Task: estimate the r2SCAN + spin-orbit coupling result for B19 PtMo (remark: not checked against measurements).
Answer: product ρλ of resistivity and mean free path (constant mean free path, along a) 8.93 ×10⁻¹⁶ Ω m², product ρλ of resistivity and mean free path (constant mean free path, along b) 7.66 ×10⁻¹⁶ Ω m², product ρλ of resistivity and mean free path (constant mean free path, along c) 20.0 ×10⁻¹⁶ Ω m² and product ρλ of resistivity and mean free path (constant mean free path, averaged over directions) 10.3 ×10⁻¹⁶ Ω m²